| compound | space group | functional | remark | bulk over shear modulus | longitudinal sound speed [km/s] | transverse sound speed [km/s] | mean sound speed [km/s] | Debye temperature [K] | minimum lattice thermal conductivity [W/(m K)] |
|---|---|---|---|---|---|---|---|---|---|
| Zr₆GaC₄ | Cmcm, orthorhombic | r²SCAN | metallic, and in good metals electrons carry most of the heat | 1.44 | 7.16 | 4.30 | 4.76 | 571 | 1.4 |
| Tm₂S₃ | Ia-3, cubic | r²SCAN | - | 2.35 | 4.41 | 2.30 | 2.57 | 264 | 0.60 |
| Hf2FeNi9 | P4/mmm | r²SCAN | metallic, and in good metals electrons carry most of the heat | 2.04 | 5.55 | 3.02 | 3.37 | 438 | 1.2 |
| Sc₃Ni₂Ga₉ | Immm, orthorhombic | r²SCAN | metallic, and in good metals electrons carry most of the heat | 1.64 | 5.21 | 3.03 | 3.36 | 397 | 0.99 |
| Ba2ErCu3O7 | Pmmm | r²SCAN | metallic, and in good metals electrons carry most of the heat | 1.93 | 5.45 | 3.02 | 3.36 | 424 | 1.1 |
| YAlSi | P-6m2, hexagonal | r²SCAN | metallic, and in good metals electrons carry most of the heat | 1.41 | 6.62 | 4.00 | 4.42 | 484 | 1.1 |
| Ba3YSn2O9 | P-3m1 | r²SCAN | metallic, and in good metals electrons carry most of the heat | 1.84 | 6.05 | 3.39 | 3.78 | 455 | 1.2 |
| AlS | R-3m, rhombohedral | r2SCAN+rVV10 | - | 1.67 | 5.31 | 3.06 | 3.40 | 362 | 0.81 |